DFT results

DFT (r2SCAN) run on Zn2MgTe3 [Cc] finished: ΔHf = -0.7 eV atom⁻¹
DFT (r2SCAN) run on AlNiLu [P-62m] finished: ΔHf = -0.6 eV atom⁻¹
DFT (r2SCAN) run on Ti5Si3 [P63/mcm] finished: ΔHf = -0.8 eV atom⁻¹; vs experiment: formation enthalpy = -0.748 eV/atom (298 K)
DFT (r2SCAN) run on Sn2Cd2Sb3N [C2] finished: ΔHf = 0.1 eV atom⁻¹
DFT (r2SCAN) run on Sn2Sc6O [P-3m1] finished: ΔHf = -1.2 eV atom⁻¹
r²SCAN+rVV10 run on CdBaPF [P4/nmm] finished: ΔHf = -2.1 eV atom⁻¹
DFT (r2SCAN) run on Zr3GeN [Cmcm] finished: ΔHf = -1.3 eV atom⁻¹
DFT (r2SCAN) run on Ca2BaO3 [P-3m1] finished: ΔHf = -3.0 eV atom⁻¹
DFT (r2SCAN) run on Cu2BaGe [Pmmn] finished: ΔHf = -0.3 eV atom⁻¹
DFT (r2SCAN) run on Zn3BeSe4 [P-43m] finished: ΔHf = -0.9 eV atom⁻¹
DFT (r2SCAN) run on Rh3Si4 [Pnma] finished: ΔHf = -0.7 eV atom⁻¹
DFT (r2SCAN) run on Nb10C7 [C2/m] finished: ΔHf = -0.6 eV atom⁻¹
DFT (r2SCAN) run on Ga5Zr3 [Cmcm] finished: ΔHf = -0.7 eV atom⁻¹
DFT (r2SCAN) run on Lu2Se [P63/mmc] finished: ΔHf = -1.2 eV atom⁻¹
DFT (r2SCAN) run on CoMgSi2 [Cmcm] finished: ΔHf = -0.3 eV atom⁻¹
DFT (r2SCAN) run on NbTi2O6 [P-31m] finished: ΔHf = -3.1 eV atom⁻¹